| Formula | System | Theory | Remark | Result |
|---|---|---|---|---|
| SiH3(NiPr2) on the 2×1 reconstructed Si(100) surface terminated by one H per dimer atom | 0.85 intact molecules per nm² | ωB97M-V//r2SCAN+rVV10 | not checked against measurements | adsorption energy E_ads (negative = exothermic) -0.57 eV |
| CO* on Ru(10-15) | - | r2SCAN+rVV10//rev-vdW-DF2 | the same calculation in rev-vdW-DF2 missed its lab check | E_ads (negative if bound) -2.40 eV; formation energy relative to CH4(g), H2O(g) and H2(g) 0.67 eV |
| H2O on the bare, symmetric-dimer (2×1)-reconstructed diamond(100) surface | 0.99 intact molecules per nm² | HSE06-D3//r2SCAN+rVV10 | the same calculation in r2SCAN+rVV10 missed its lab check; at best metastable, as a reacted form is lower in r2SCAN+rVV10 | adsorption energy E_ads (negative = exothermic) -0.21 eV |
| CF3CH2OH adsorbed on hydroxylated α-Al2O3(0001), with 15.3 bridging OH per nm² | coverage 0.73 per nm², intact | r2SCAN+rVV10 | not checked against measurements | adsorption energy E_ads (negative = exothermic) -0.90 eV |
| CH2CHOH* on W(110) | - | rev-vdW-DF2 | this method missed its lab check | E_ads (negative if bound) -1.99 eV; formation energy relative to CH4(g), H2O(g) and H2(g) 0.97 eV |
| CH4 adsorbed at the hydroxylated (001) surface of anatase TiO2, with a terminal OH density of 4.7 nm⁻² | 0.78 intact molecules per nm² | r2SCAN+rVV10 | not checked against measurements; the real surface's reconstruction is left out | adsorption energy E_ads (negative = exothermic) -0.19 eV |
| NH3 on Cl/Mo(110) at an Cl precoverage of 8.9 atoms/nm² | surface cell area 1.12 nm² | rev-vdW-DF2 | this method missed its lab check on clean surfaces; the layer rearranges into a higher form than its reference, and a lower one may exist | E_ads (negative if bound) -0.35 eV; E_ads − E_ads(clean surface), positive if weaker 0.77 eV |
| HCOOH adsorbed on bare cubic TaN(100), distorted | coverage 0.65 per nm², intact | rev-vdW-DF2 | the same calculation in r2SCAN+rVV10 missed its lab check; the thin slab distorts; the surface is metastable, as it has a lower form; at best metastable, as a reacted form is lower in r2SCAN+rVV10 | adsorption energy E_ads (negative = exothermic) -1.61 eV |
| O3 adsorbed on fluorinated rutile SnO2(110) with 4.7 terminal and 4.7 bridging F per nm² | 0.78 intact molecules per nm² | rev-vdW-DF2//r2SCAN+rVV10 | not checked against measurements; depends on the slab's thickness | adsorption energy E_ads (negative = exothermic) -0.23 eV |
| RuCpEt(CO)2 adsorbed on amorphous HfO2 with 6.7 OH per nm² | 0.84 intact molecules per nm² | r2SCAN+rVV10 | not checked against measurements; one small patch, and a learned potential made the glass | adsorption energy E_ads (negative = exothermic) -1.10 eV |
| atomic Cl adsorbed on bare bixbyite Y2O3(111) | coverage of 0.52 × 10¹⁴ cm⁻² | RPBE-D3//r2SCAN+rVV10 | not checked against measurements; the gap nearly closes, so it's sensitive to the cell and method | adsorption energy E_ads (negative = exothermic) -2.48 eV; E_ads (vs. ½ Cl2) -1.19 eV |
| octafluorocyclobutane adsorbed on bare Cu(111) | coverage 1.14 per nm², intact | r2SCAN+rVV10 | this method missed its lab check | adsorption energy E_ads (negative = exothermic) -0.39 eV |
| PF3 adsorbed on Si-terminated IrSi(011) (axes b < a < c) | - | rev-vdW-DF2 | this method missed its lab check | E_ads (negative if bound) -1.30 eV; formation energy relative to HF(g), PH3(g) and H2(g) -2.70 eV |
| atomic F adsorbed on bare ZrN(100) | coverage 0.73 per nm² | rev-vdW-DF2 | the same calculation in r2SCAN+rVV10 missed its lab check | adsorption energy E_ads (negative = exothermic) -6.13 eV; E_ads (vs. ½ F2) -4.95 eV |
| PF3* on Co/Si-terminated CoSi(100) | - | rev-vdW-DF2 | this method missed its lab check | E_ads (negative if bound) -1.85 eV; formation energy relative to HF(g), PH3(g) and H2(g) -3.25 eV |
| SiF3I* on Si-terminated Mo3Si(110) | - | rev-vdW-DF2 | this method missed its lab check | E_ads (negative if bound) -0.49 eV; formation energy w.r.t. HF(g) + SiH4(g) + HI(g) + H2(g) -4.92 eV |